Task: estimate the PBEsol+D3(BJ) result for C22H15Br2O6P (P1) (remark: doubtful: it includes the strain energy of another functional's geometry).
Answer: formation energy per atom -0.21 eV atom⁻¹

Task: estimate the PBEsol result for orthorhombic Ta4Au (Fmmm) ((001) plane strained biaxially by -0.8%).
Answer: atomic volume 17.3 Å^3/atom